According to DFT-PBEsol, RuCo2Ni2Si10 (I4/mmm) has an incompressibility of 181 GPa.
At the DFT (r2SCAN) level, Cr_Pt in L10 CoPt (25% Cr) shows a density of states within about 0.4 eV of the Fermi energy of 0.780 states/eV per atom, a DOS spin polarization near EF of -6.29 %, a M_tot per cell of 12.63 μ_B and a largest local spin magnetic moment μ_spin of 3.285 μ_B.
At the hybrid DFT (HSE06) level, W2SeTe3 (Cm) shows a calculated bandgap energy of 1.27 eV.
According to DFT (r2SCAN), the (110) surface of CrRh2Te4 (C2/m) (7.5 Å film) has a workfunction of 4.79 eV.
According to DFT (LDA), Ga2Te5 (C2/m) has a volume of 30.4 Å3/atom.
At the DFT-PBEsol level, Ta_Hf in hafnium pentatelluride (Cmcm) (1 in 6) (remark: doubtful: it includes the strain energy of another functional's geometry) shows a substitution energy E_sub of 1.98 eV.
At the PBEsol+D3(BJ) level, the (100) surface of LiSrBi (P4/nmm) (12.0 Å film) (remark: doubtful: it includes the strain energy of another functional's geometry) shows a surface energy of 1.05 J/m².
According to hybrid DFT (HSE06), Sc5AlN6 (Cmmm) has a calculated bandgap energy of 1.17 eV.
At the DFT-PBEsol level, discandium carbide (P-3m1) shows a formation energy per atom of -0.47 eV atom⁻¹.
At the HISS level, the (10-10) surface of Mn2Ge (P6_3/mmc) (7.1 Å film) shows a density of states within about 0.2 eV of the Fermi energy of 0.247 states/eV per atom, a DOS spin polarization near EF of -11.99 % and a largest local spin magnetic moment μ_spin of 4.278 μ_B.
At the HSEsol level, Rb2CdCl2Br2 (I4/mmm) shows a calculated bandgap energy of 3.92 eV.
At the hybrid DFT (HSE06) level, Mo_V in VNi2Si3 (P-4m2) (1 in 4) shows a substitution energy E_sub of 1.05 eV.
At the hybrid DFT (HSE06) level, the (10-10) surface of Mg3ZnAl3 (P6_3/m) (13.7 Å film) shows a density of states within about 0.2 eV of the Fermi energy of 0.317 states/eV per atom.
At the r2SCAN+SOC level, RuNiCu8Al2 (P3m1) shows a density of states within about 0.4 eV of the Fermi energy of 0.530 states/eV per atom.
At the r2SCAN+rVV10 level, FeCoNi6 (Fm-3m) shows a calculated bandgap energy of 0.00 eV.
At the hybrid DFT (HSE06) level, Nb_Co in ε-cobalt monosilicide (1 in 16) shows a calculated electronic gap between occupied and empty levels of 0.000 eV.